Cs4(O2)6Cl (Im-3)
functional: r2SCAN
opposite-spin valence band edge below the VBM: 0.42 eV
absolute difference between majority- and minority-spin CBM energies: 0.63 eV

Ca2Pt2P (C2/c)
functional: r2SCAN
optical dielectric constant (real part, 633 nm): 3.4
imaginary relative permittivity (2nk) at 633 nm: 10

Y2MnGa8 (P4/mmm)
functional: r2SCAN
4d orbital population per Y atom (occupied states): 2.4
centroid of the occupied Y 4d PDOS (E_F = 0): -2.72 eV
3d orbital population per Mn atom (occupied states): 5.8
centroid of the occupied Mn 3d PDOS (E_F = 0): -2.37 eV
4s orbital population per Ga atom (occupied states): 1.1
centroid of the occupied Ga 4s PDOS (E_F = 0): -6.22 eV

Ti2AuC (Cmcm)
functional: r2SCAN
second-order elastic constant C44: 88.0 GPa
second-order elastic constant C55: 90.1 GPa
second-order elastic constant C66: 26.1 GPa

Ti2RhAl3 (P63/mmc)
functional: r2SCAN
energy width ΔE of the hyperbolic window: 0.00 eV
average interband ε₂ between 800 and 2500 nm: 42

SrCaAuSi3 (Fmmm)
functional: r2SCAN
formation energy per atom: -0.68 eV/atom

Hf2Ni2Ga (Cmmm)
functional: r2SCAN
average interband ε₂ between 800 and 2500 nm: 36

B19 TiPd
functional: r2SCAN
net magnetic moment μ: 0.00 μB/atom

Rb4AgCd3F12 (Im-3m)
functional: r2SCAN
average QTAIM charge of Rb: 0.91 e
average QTAIM charge of Ag: 1.26 e
average QTAIM charge of Cd: 1.50 e
average QTAIM charge of F: -0.78 e

TiTa3Mn2 (P4/mmm)
functional: r2SCAN
abs(C_Q) for Mn: 6.82 MHz
highest zero-field quadrupole resonance frequency of the Mn nuclei: 2.05 MHz

Bi16Te3 (R-3m)
functional: r²SCAN+rVV10
theoretical SOC-corrected band gap: 0.00 eV

CsCeFeSe3 (Cmcm)
functional: r²SCAN+rVV10
shortest Fe–Se distance: 2.44 Å
shortest Ce–Se distance: 2.91 Å
shortest Cs–Se distance: 3.60 Å